Simulation summary

Compound  System  Theory  Remark  Result
a-As-Te (48 at.% Te, balance As)  -  HSE06  a learned potential made the glass  calculated electronic band gap ignoring tail states 1.388 eV
amorphous Co82Nb18  -  r2SCAN  a learned potential made the glass  harmonic vibrational heat capacity per unit mass at 500 K 0.373 J g⁻¹ K⁻¹; harmonic vibrational heat capacity per unit mass at 600 K 0.376 J g⁻¹ K⁻¹
amorphous boron calcium silicon oxide (Ca/(B+Ca+Si) = 0.21, Si/(B+Ca+Si) = 0.1)  -  r2SCAN+rVV10  a learned potential made the glass  electronic dielectric constant 2.45; ε(0) 5.78
a-Se-Sb-Ge (39 at.% Sb and 21 at.% Ge, balance Se)  -  r2SCAN with HSE06's shift  a learned potential made the glass; this method failed a lab check: Tauc gap, between like materials  calculated band gap energy by the Tauc method 0.692 eV
amorphous Ge18S57.4Se24.6  -  a learned potential  -  density 2.787 g/cm^3; number density of atoms 32.967 atoms/nm³; average number of nearest neighbors per atom 2.364
amorphous C80H20 at 2.340 g/cm³  -  r2SCAN+rVV10  a learned potential made the glass  minimum thermal conductivity κ<sub>min</sub> at 300 K from the Cahill model 1.9 W/m·K; high-temperature limit of the Cahill-Pohl minimum thermal conductivity 4.1 W/m·K; longitudinal sound velocity 12.3 km/s; transverse elastic wave velocity 7.14 km/s
Fe-Nb amorphous alloy (18 at.% Nb, balance Fe)  -  r2SCAN  a learned potential made the glass  harmonic vibrational heat capacity per unit mass at 500 K 0.388 J g⁻¹ K⁻¹; harmonic vibrational heat capacity per unit mass at 600 K 0.391 J g⁻¹ K⁻¹
a-Te-S-Ge (37 at.% S and 19 at.% Ge, balance Te)  -  r2SCAN+rVV10  a learned potential made the glass; the alloy has partly unmixed; its conductivities tend to be high  minimum thermal conductivity κ<sub>min</sub> at 300 K from the Cahill model 0.27 W/m·K; high-temperature limit of the Cahill-Pohl minimum thermal conductivity 0.27 W/m·K; longitudinal sound velocity 2.32 km/s; transverse elastic wave velocity 1.27 km/s
amorphous gallium tin zinc oxide (Sn/(Ga+Sn+Zn) = 0.39, Zn/(Ga+Sn+Zn) = 0.22)  -  r2SCAN+rVV10  a learned potential made the glass  electronic dielectric constant 4.04; ε(0) 14.0
amorphous niobium titanium tantalum oxide (Ti/(Nb+Ti+Ta) = 0.37, Ta/(Nb+Ti+Ta) = 0.06)  -  r2SCAN+rVV10  a learned potential made the glass; this method failed its lab check; its conductivities tend to be low  Allen–Feldman κ at 600 K 1.07 W/m·K
a-WO<sub>3</sub>  Co<sub>W</sub>, site-averaged, E<sub>F</sub> at VBM, μ from fcc Co and bcc W  r2SCAN  the same calculation in HSE06 failed its lab check; a learned potential made the glass  defect formation energy (q = 0) 7.44 eV; defect formation energy (q = -1) 8.69 eV; defect formation energy (q = -2) 9.70 eV; defect formation energy (q = -3) 11.27 eV; defect formation energy (q = -4) 13.61 eV
amorphous Co65Fe23B6Zr6  -  r2SCAN  a learned potential made the glass  harmonic vibrational heat capacity per unit mass at 100 K 0.232 J g⁻¹ K⁻¹; harmonic vibrational heat capacity per unit mass at 150 K 0.313 J g⁻¹ K⁻¹; harmonic vibrational heat capacity per unit mass at 200 K 0.355 J g⁻¹ K⁻¹; harmonic vibrational heat capacity per unit mass at 250 K 0.380 J g⁻¹ K⁻¹; harmonic vibrational heat capacity per unit mass at 300 K 0.395 J g⁻¹ K⁻¹; harmonic vibrational heat capacity per unit mass at 400 K 0.411 J g⁻¹ K⁻¹
amorphous aluminum boron silicon oxide (B/(Al+B+Si) = 0.29, Si/(Al+B+Si) = 0.18)  -  r2SCAN  a learned potential made the glass  ε<sub>s</sub> 5.746
TaCu amorphous alloy  -  r2SCAN  a learned potential made the glass; some cells are partly ordered  harmonic vibrational heat capacity per unit mass at 100 K 0.142 J g⁻¹ K⁻¹; harmonic vibrational heat capacity per unit mass at 150 K 0.171 J g⁻¹ K⁻¹; harmonic vibrational heat capacity per unit mass at 200 K 0.184 J g⁻¹ K⁻¹; harmonic vibrational heat capacity per unit mass at 250 K 0.191 J g⁻¹ K⁻¹; harmonic vibrational heat capacity per unit mass at 300 K 0.195 J g⁻¹ K⁻¹; harmonic vibrational heat capacity per unit mass at 400 K 0.199 J g⁻¹ K⁻¹
amorphous boron silicon oxide (Si/(B+Si) = 0.37)  -  r2SCAN with HSE06's shift  a learned potential made the glass  calculated band gap energy by the Tauc method 8.201 eV; refractive index at 633 nm 1.478
a-S-Se-Ge-In (30 at.% Se, 23 at.% Ge and 7 at.% In, balance S)  -  r2SCAN with HSE06's shift  a learned potential made the glass  refractive index at 1550 nm 2.286
amorphous indium tungsten aluminum oxide (W/(In+W+Al) = 0.17, Al/(In+W+Al) = 0.1)  -  r2SCAN+rVV10  a learned potential made the glass  harmonic vibrational heat capacity per unit mass at 500 K 0.421 J g⁻¹ K⁻¹; harmonic vibrational heat capacity per unit mass at 600 K 0.435 J g⁻¹ K⁻¹
amorphous bismuth titanium oxide (Ti/(Bi+Ti) = 0.5)  -  r2SCAN+rVV10  a learned potential made the glass  average Born effective charge of Bi 4.46 e; average Born effective charge of O -2.69 e; average Born effective charge of Ti 4.94 e
a-Si<sub>9</sub>N (density 2.528 g/cm³)  -  r2SCAN+rVV10  a learned potential made the glass  harmonic vibrational heat capacity per unit mass at 500 K 0.840 J g⁻¹ K⁻¹; harmonic vibrational heat capacity per unit mass at 600 K 0.866 J g⁻¹ K⁻¹
a-Te-Ge-Sn (36 at.% Ge and 5 at.% Sn, balance Te)  -  r2SCAN with HSE06's shift  a learned potential made the glass  refractive index at 1550 nm 4.885
a-As-Te-Sn-Sb (30 at.% Te, 15 at.% Sn and 5 at.% Sb, balance As)  -  r2SCAN+rVV10  a learned potential made the glass; this method failed its lab check; its conductivities tend to be low  k<sub>AF</sub> (T = 300 K) 0.164 W/m·K; thermal diffusivity (300 K) 0.122 mm²/s
amorphous Ni50Zr50  -  r2SCAN  a learned potential made the glass  density 7.53 g/cm^3
amorphous silicon zinc oxide (Si<sub>0.94</sub>Zn<sub>0.06</sub>O<sub>1.94</sub>)  -  r2SCAN+rVV10  a learned potential made the glass; the cells have voids  minimum thermal conductivity κ<sub>min</sub> at 300 K from the Cahill model 0.99 W/m·K; high-temperature limit of the Cahill-Pohl minimum thermal conductivity 1.1 W/m·K; longitudinal sound velocity 5.52 km/s; transverse elastic wave velocity 3.34 km/s
a-GeO<sub>2</sub>  Ta<sub>Ge</sub>, mean across sites  HSE06  this method failed its lab check; a learned potential made the glass; only 2 of 6 sites gave a value  defect U_eff, charge state 0 -0.67 eV